[optB88-vdW] Ga2AlSbAs2 (I-4m2), (100) surface, 6.2 Å film (remark: doubtful: it includes the strain energy of another functional's geometry): γ_surf = 0.72 J m-2